{"formula": "a-InGaZnO (In:Ga:Zn = 2:3:1)", "case": "O atom (bonded to 1 In, 1 Ga and 1 Zn; 2.64 Å from the defect) at interstitial H (charge +1; as a hydroxyl; nearest metals Ga at 2.3 Å, Zn at 2.5 Å, In at 2.6 Å, Ga at 3.0 Å and In at 3.2 Å)", "xc": "LAK on r2SCAN geometries", "remark": "such values missed their lab check; a learned potential made the glass; the sign means little, as η is near 1", "¹⁷O quadrupolar coupling constant C_Q [MHz]": 3.69}
{"formula": "amorphous In-Zn-O with In:Zn = 2:1", "case": "O atom (bonded to 1 In and 2 Zn at 1.88 to 2.05 Å), defect-free, quenched sample 8", "xc": "r2SCAN with semicore states", "remark": "such values missed their lab check; a learned potential made the glass", "¹⁷O quadrupolar coupling constant C_Q [MHz]": 4.70}
{"formula": "amorphous Ga-Zn oxide (Ga:Zn = 5:1)", "case": "O atom (bonded to 2 Ga and 1 Zn at 1.81 to 2.07 Å), defect-free, quenched sample 8", "xc": "r2SCAN with semicore states", "remark": "such values missed their lab check; a learned potential made the glass", "¹⁷O quadrupolar coupling constant C_Q [MHz]": 4.81}